compound	case	theory	d_min(S_ads–Mo_surf) [Å]	d_max(S–Mo) to the surface [Å]	Δz above the uppermost heavy atom of the adsorbate-free surface [Å]
clean Mo(110)	S atom (bonded to 4 Mo of the surface) of adsorbed atomic S, at a coverage of 0.89/nm²	r2SCAN+rVV10	2.39	2.75	1.7